Calculated properties

Formula; System; Functional; Remark; Result
reaction Ti(N(CH3)2)2Cl2* → Ti(N(CH3)2)Cl2* + N(CH3)2* on Si/Ti-terminated C54-TiSi2(131) (axes a < b < c); -; r2SCAN+rVV10//rev-vdW-DF2; this method puts whole depositions too far uphill; reaction energy (each species adsorbed separately) -0.79 eV
the reaction H2O* + Cl* → HCl* + OH* on Ir(111) precovered with 7.8 Cl per nm²; 1.03 nm² cell; optB88-vdW//rev-vdW-DF2; "not checked against measurements; the layer rearranges into a higher form than its reference, and a lower one may exist; the search may have missed a lower arrangement of the layer"; reaction energy (each species adsorbed separately) 1.15 eV
decomposition of surface-bound CH3CH2OH to surface-bound CH3CH2O and H on Ru(0001) with 5.9 coadsorbed CH3 per nm²; in-plane cell area 1.02 nm²; rev-vdW-DF2; not checked against measurements; reaction energy (each species adsorbed separately) -0.68 eV
2×1-reconstructed Ge(001), otherwise H-terminated; "reaction Ga(C2H5)2* → GaH(C2H5)* + C2H4(g) (β-hydride elimination; the group's β H atom goes to the Ga atom that bore the alkyl) at the two atoms of one dimer (Ge-Ga(C2H5)2 and Ge-H), A = 2.56 nm² per surface cell"; rev-vdW-DF2//r2SCAN+rVV10; not checked against measurements; "reaction energy (to the separated products) 1.36 eV; reaction energy (to the adsorbed products, before desorption) 0.85 eV; desorption energy of the gaseous product 0.51 eV"
CH3CH2OH* → CH2CH2OH* + H* on acac-precovered Rh(111) (1.9 acac/nm²); 1.57 nm² cell, acac: acetylacetonate; r2SCAN+rVV10//rev-vdW-DF2; "not checked against measurements; the slab's lower magnetic state isn't used"; reaction energy (each species adsorbed separately) -0.08 eV
clean zincblende ZnS(110); etch step SF6(g) → F and SF5, at the surface (SF6 breaking its S-F bond), surface area of 1.22 nm² per cell; RPBE//r2SCAN+rVV10; "not checked against measurements; other bonds change too"; reaction energy (from the separated reactants to the product) 1.43 eV
NiO(100) at zero adsorbate coverage; "etch step *Ni + *OH + HF(g) → *Ni-F + H2O(g) (HF turning OH into H2O; once the site has reacted with 1 HF), surface area of 1.38 nm² per cell"; ωB97M-V//r2SCAN+rVV10; "not checked against measurements; no Hubbard U; other bonds change too"; reaction energy (from the separated reactants to the separated products, at the best site found) 0.12 eV
decomposition of surface-bound HCOOH to surface-bound COOH and H on Mo(110) with 4.5 coadsorbed N(CH3)2 per nm²; in-plane cell area 1.12 nm²; rev-vdW-DF2; "not checked against measurements; the layer rearranges into a higher form than its reference, and a lower one may exist"; reaction energy (each species adsorbed separately) -0.71 eV
reaction Al(dmap)Cl* → AlCl* + dmap* on Al/Cu-terminated η2-CuAl(001) (axes b < c < a); dmap: 1-dimethylamino-2-propoxide; r2SCAN+rVV10//rev-vdW-DF2; this method puts whole depositions too far uphill; reaction energy (each species adsorbed separately) 0.77 eV
dissociation of adsorbed cyclo[CH2CH2CH2CH2CH2] into adsorbed cyclo[CH2CH2CH2CH2CH] and adsorbed H on the Si-terminated (210) surface of HfSi (cell axes ordered b < c < a); -; optB88-vdW//rev-vdW-DF2; not checked against measurements; reaction energy (each species adsorbed separately) 0.57 eV
amorphous SiO2 (4.1 OH/nm²); etch step (*O)2SiF2 + HF(g) + NH3(g) → (*O)SiF3 + *OH + NH3(g) (HF breaking the Si-O back bond, with NH3 as the proton's relay), site with one Si atom initially bonded to two F (1.58, 1.58 Å) and two O (1.59, 1.61 Å), 1.45 nm² surface cell; r2SCAN+rVV10; "not checked against measurements; one patch of a glass that a learned potential made; one site of one small amorphous model; the product is barely a minimum; the reference surface relaxed to a lower form; the surface is metastable, as it has a lower form"; reaction energy (from the separated reactants to the adsorbed products, before desorption) -1.18 eV
Si0.5Ge0.5(100)-(2×1):H (one H per dimer atom); "etch step (*Si)SiH3 + *Ge-H → *Si-*Ge + SiH4(g) (SiH4 leaving, with a neighbour's H; once the site has reacted with 2 H2), Si site with initial bond lengths Si–H 1.48, 1.49, 1.49 Å and Si–Si 2.35 Å, 2.35 Å bond cleaved, 1.22 nm² cell"; rev-vdW-DF2//r2SCAN+rVV10; "not checked against measurements; may include the relief of strain in an etched pit; one random arrangement of the alloy"; reaction energy (to the adsorbed products, before desorption) 1.69 eV